HSE06 predicts that an oxygen vacancy close to the interface between SiO2 and the polar faces of 4H-SiC (model 3) (depth 0.8 Å from interface 1 into amorphous SiO2, 4H-SiC Si face (0001), site bonded to 2 Si) (remark: one site in one model; one charge is only metastable; this method missed its lab check; includes rebonding) has an E_opt(+1 → 0) above EV of 4H-SiC of 2.63 eV, a relaxation energy after the vertical transition from charge +1 to 0 of 3.72 eV and a 1D configuration coordinate offset ΔQ, charge states +1/0 of 10.1 amu^½ Å.